Computed values

Zn8S5Te3 (space group P3m1) was studied in Stillinger-Weber (force field), where its shear modulus (Hill average) equals 34.97 GPa, its Young's modulus (Hill average) equals 94.43 GPa, its elastic constant C11 equals 189.1 GPa, its elastic constant C12 equals 97.70 GPa, its elastic constant C13 equals 71.13 GPa and its elastic constant C33 equals 122.4 GPa. Ag2 S1 Se2 Te1 Y2 (space group Cm) was studied in MACE-MPA-0 (machine-learned potential), where its shear modulus (Hill average) equals 24.51 GPa, its Young's modulus (Hill average) equals 63.00 GPa, its highest zone-centre vibration of the computed cell equals 223.9 cm⁻¹, its energy of mixing from YAgSSe and YAgTeSe in the Cmm2 structure equals 3.804 meV/atom, its Poisson's ratio (Hill average) equals 0.285 and its longitudinal speed of sound in a polycrystal equals 3.752 km/s.